{"compound": "AgScZn2(110)", "space_group": "Fm-3m, no. 225", "system": "13.5 Å film", "method": "DFT-r2SCAN", "density of electronic states g(E) within roughly 0.2 eV on either side of the Fermi level [states/eV per atom]": 0.366}
{"compound": "TiNb4", "space_group": "C2/m", "method": "WC", "density of electronic states g(E) within roughly 0.2 eV on either side of the Fermi level [states/eV per atom]": 1.498}
{"compound": "CSbTi2(11-20)", "space_group": "R-3m, no. 166", "system": "8.0 Å film", "method": "DFT-r2SCAN", "density of electronic states g(E) within roughly 0.2 eV on either side of the Fermi level [states/eV per atom]": 0.650}
{"compound": "LaSb(110)", "space_group": "P4/mmm, no. 123", "system": "11.7 Å film", "method": "MGGAC", "remark": "doubtful", "density of electronic states g(E) within roughly 0.2 eV on either side of the Fermi level [states/eV per atom]": 0.425}
{"compound": "Hf3In3Pd2", "space_group": "P-62m, no. 189", "method": "DFT-r2SCAN", "density of electronic states g(E) within roughly 0.2 eV on either side of the Fermi level [states/eV per atom]": 0.611}
{"compound": "HfN2V2W(110)", "space_group": "P4mm, no. 99", "system": "6.5 Å film", "method": "DFT-PBEsol", "density of electronic states g(E) within roughly 0.2 eV on either side of the Fermi level [states/eV per atom]": 0.710}
{"compound": "ordered Ta2W0.5Mo0.5(110)", "space_group": "P4/mmm, no. 123", "system": "6.8 Å film", "method": "DFT-r2SCAN", "density of electronic states g(E) within roughly 0.2 eV on either side of the Fermi level [states/eV per atom]": 1.045}
{"compound": "Sc5CuZn4", "space_group": "P4/mmm", "method": "r2SCAN+D3(BJ)-ATM", "density of electronic states g(E) within roughly 0.2 eV on either side of the Fermi level [states/eV per atom]": 0.726}
{"compound": "SbSc2Se(001)", "space_group": "Pnma, no. 62", "system": "20.2 Å film", "method": "r2SCAN-L", "density of electronic states g(E) within roughly 0.2 eV on either side of the Fermi level [states/eV per atom]": 0.769}
{"compound": "TiV3(100)", "space_group": "P4/nmm, no. 129", "system": "4.5 Å film", "method": "r2SCAN+rVV10", "density of electronic states g(E) within roughly 0.2 eV on either side of the Fermi level [states/eV per atom]": 1.155}
{"compound": "LaMgPd2(11-20)", "space_group": "R-3m, no. 166", "system": "9.0 Å film", "method": "DFT-PBEsol", "density of electronic states g(E) within roughly 0.2 eV on either side of the Fermi level [states/eV per atom]": 0.604}
{"compound": "AuPdV(110)", "space_group": "I4mm, no. 107", "system": "9.7 Å film", "method": "HSEsol", "density of electronic states g(E) within roughly 0.2 eV on either side of the Fermi level [states/eV per atom]": 0.643}
{"compound": "AgAuHf", "space_group": "P4/mmm, no. 123", "method": "DFT-HSE06", "density of electronic states g(E) within roughly 0.2 eV on either side of the Fermi level [states/eV per atom]": 0.327}
{"compound": "Pd2Te3(10-10)", "space_group": "P-3m1, no. 164", "system": "14.2 Å film", "method": "HISS", "density of electronic states g(E) within roughly 0.2 eV on either side of the Fermi level [states/eV per atom]": 0.211}
{"compound": "PtRh2(0001)", "space_group": "P-3m1, no. 164", "system": "13.2 Å film", "method": "DFT-r2SCAN", "density of electronic states g(E) within roughly 0.2 eV on either side of the Fermi level [states/eV per atom]": 1.668}
{"compound": "Co3Cu", "space_group": "R-3m, no. 166", "method": "DFT-HSE06", "density of electronic states g(E) within roughly 0.2 eV on either side of the Fermi level [states/eV per atom]": 0.323, "spin polarisation in the vicinity of the Fermi level [%]": -36.41, "maximum local spin moment [μB]": 2.067}
{"compound": "Hf2CoGe2", "space_group": "P4/mbm", "system": "(100) surface, 9.3 Å film", "method": "r2SCAN+rVV10", "density of electronic states g(E) within roughly 0.2 eV on either side of the Fermi level [states/eV per atom]": 0.376}
{"compound": "CrNb2Ru(110)", "space_group": "P4/mmm, no. 123", "system": "4.4 Å film", "method": "DFT-r2SCAN", "density of electronic states g(E) within roughly 0.2 eV on either side of the Fermi level [states/eV per atom]": 0.904, "spin polarisation in the vicinity of the Fermi level [%]": -29.87, "maximum local spin moment [μB]": 2.669}
{"compound": "CoGe2Y(100)", "space_group": "Cmcm, no. 63", "system": "10.2 Å film", "method": "DFT (LDA)", "density of electronic states g(E) within roughly 0.2 eV on either side of the Fermi level [states/eV per atom]": 0.801}
{"compound": "Na3CrO4", "space_group": "I-42m", "system": "(100) surface, 7.5 Å film", "method": "DFT-PBEsol", "density of electronic states g(E) within roughly 0.2 eV on either side of the Fermi level [states/eV per atom]": 0.513, "spin polarisation in the vicinity of the Fermi level [%]": 90.62, "maximum local spin moment [μB]": 1.328}
{"compound": "4Hb-S2Ta", "system": "nanosheet, 2 layers", "method": "DFT (LDA)", "density of electronic states g(E) within roughly 0.2 eV on either side of the Fermi level [states/eV per atom]": 0.619}
{"compound": "Pt3Rh", "space_group": "Pm-3m, no. 221", "method": "DFT-HSE06", "density of electronic states g(E) within roughly 0.2 eV on either side of the Fermi level [states/eV per atom]": 1.240, "mean Fermi speed [10⁵ m/s]": 4.416}
{"compound": "NTi2", "space_group": "P-31m, no. 162", "method": "HISS", "density of electronic states g(E) within roughly 0.2 eV on either side of the Fermi level [states/eV per atom]": 0.508}
{"compound": "ordered Hf0.5Zr1.5S3", "space_group": "C2/m, no. 12", "method": "DFT-r2SCAN", "density of electronic states g(E) within roughly 0.2 eV on either side of the Fermi level [states/eV per atom]": 0.460}
{"compound": "AuCu4(110)", "space_group": "I4/m, no. 87", "system": "4.1 Å film", "method": "DFT-HSE06", "density of electronic states g(E) within roughly 0.2 eV on either side of the Fermi level [states/eV per atom]": 0.210}
{"compound": "AlRu4Ta2Ti", "system": "(110) thin film, about 9 Å thick, with Ir for the outermost Al", "method": "DFT-r2SCAN", "density of electronic states g(E) within roughly 0.2 eV on either side of the Fermi level [states/eV per atom]": 0.681}
{"compound": "AlCuPt(110)", "space_group": "F-43m, no. 216", "system": "6.1 Å film", "method": "optB88-vdW", "density of electronic states g(E) within roughly 0.2 eV on either side of the Fermi level [states/eV per atom]": 0.311}
{"compound": "Ru", "method": "DFT (LDA)", "density of electronic states g(E) within roughly 0.2 eV on either side of the Fermi level [states/eV per atom]": 0.807, "mean Fermi speed [10⁵ m/s]": 6.497}
{"compound": "O6Ti2W(10-10)", "space_group": "P-31m, no. 162", "system": "4.3 Å film", "method": "DFT-PBEsol", "density of electronic states g(E) within roughly 0.2 eV on either side of the Fermi level [states/eV per atom]": 0.522, "spin polarisation in the vicinity of the Fermi level [%]": -5.21, "maximum local spin moment [μB]": 0.314}
{"compound": "CN4VZr4(110)", "space_group": "I4mm, no. 107", "system": "9.0 Å film", "method": "r2SCAN+rVV10", "density of electronic states g(E) within roughly 0.2 eV on either side of the Fermi level [states/eV per atom]": 0.288, "spin polarisation in the vicinity of the Fermi level [%]": 31.60, "maximum local spin moment [μB]": 1.685}
{"compound": "AuLa5(110)", "space_group": "P4/mmm, no. 123", "system": "10.5 Å film", "method": "optPBE-vdW", "density of electronic states g(E) within roughly 0.2 eV on either side of the Fermi level [states/eV per atom]": 1.539}
{"compound": "CuHf3(110)", "space_group": "P4/mmm, no. 123", "system": "8.8 Å film", "method": "DFT-r2SCAN", "remark": "doubtful", "density of electronic states g(E) within roughly 0.2 eV on either side of the Fermi level [states/eV per atom]": 1.136}